Computed values

When K2HgF5 [P4/mmm] is calculated with HSE, the E_f is -1.91 eV per atom. We ran HSE on BaRh2GeP [I4mm] and found that its E_f is -1.06 eV per atom.